ordered WS₁.₇₅Te₀.₂₅ (Cm, No. 8), -0.8% uniaxial strain along [100] / GFN1-xTB (tight binding) / mean electron mass: 0.78 m_e